Simulation summary

[r2SCAN meta-GGA] non-crystalline In–Ga–Zn oxide with [In]:[Ga]:[Zn] = 2:1:1, O atom (bonded to 3 In and 1 Zn; to 2 In and 1 Zn without the defect; 3.32 Å from the defect) at an O vacancy (charge +2; the missing O was bonded to 3 In and 1 Zn; nearest metals In at 2.1 Å, In at 2.4 Å, Zn at 2.5 Å, In at 2.8 Å and Zn at 3.1 Å) (remark: such values missed their lab check; a learned potential made the glass; includes a lasting rearrangement of the glass): quadrupole coupling C_Q of ¹⁷O = 3.86 MHz, field-gradient asymmetry η = 0.79
[r²SCAN with semicore states] underdense amorphous InGaZnO₄ of density 5.24 g/cm³, O atom (bonded to 2 In and 1 Zn at 1.89 to 2.06 Å), quenched sample no. 3, free of defects (remark: such values missed their lab check; a learned potential made the glass): quadrupole coupling C_Q of ¹⁷O = 3.99 MHz